Calculated properties

Within r2SCAN meta-GGA, an ordered alloy with P on 1 of 8 As sites in GaAs [F-43m, No. 216] (charge-neutral Ga8As7P cell with F-43m symmetry, sheared on the (111) plane in the [11-2] direction, remaining stresses relaxed to zero) is found to have a volume strain ε_V under 1.4% applied shear strain of 0.0 %, a volume strain ε_V under 3.5% applied shear strain of 0.0 %, a volume strain ε_V under 7% applied shear strain of -0.1 %, a volume strain ε_V under 10.5% applied shear strain of -0.1 %, a volume strain ε_V under 14% applied shear strain of -0.3 % and a volume strain ε_V under 17.5% applied shear strain of -0.5 %.
cubic SiC [F-43m, No. 216] (shear plane (110), shear direction [1-10], remaining stresses zero) was studied in r2SCAN meta-GGA, where its volume strain ε_V under 21% applied shear strain equals -1.3 %, its volume strain ε_V under 24.5% applied shear strain equals -1.8 %, its volume strain ε_V under 28% applied shear strain equals -2.4 %, its volume strain ε_V under 31.5% applied shear strain equals -3.1 %, its volume strain ε_V under 35% applied shear strain equals -3.8 % and its volume strain ε_V under 38.5% applied shear strain equals -4.5 %.
Within r2SCAN meta-GGA, cubic GaSb [F-43m, No. 216] (shear plane (111), shear direction [1-10], remaining stresses zero) is found to have a volume strain ε_V under 21% applied shear strain of -0.7 %, a volume strain ε_V under 24.5% applied shear strain of -1.1 %, a volume strain ε_V under 28% applied shear strain of -1.8 %, a volume strain ε_V under 31.5% applied shear strain of -2.7 % and a volume strain ε_V under 35% applied shear strain of -3.6 %.
NiSi2 [Fm-3m] (fluorite-type structure, in tension along [100], other stresses relaxed) was studied in r2SCAN meta-GGA (remark: past the first instability in r2SCAN), where its ΔV/V_0 at 40% tensile strain equals 15.1 %, its ΔV/V_0 at 42.5% tensile strain equals 16.4 %, its ΔV/V_0 at 45% tensile strain equals 17.8 %, its ΔV/V_0 at 47.5% tensile strain equals 19.1 %, its ΔV/V_0 at 50% tensile strain equals 20.7 % and its ΔV/V_0 at 52.5% tensile strain equals 22.2 %.